Simulation summary

- CuGaF4 (space group R-3m): r²SCAN+rVV10 (remark: doubtful) density of states within about 0.2 eV of the Fermi level 0.268 states/eV per atom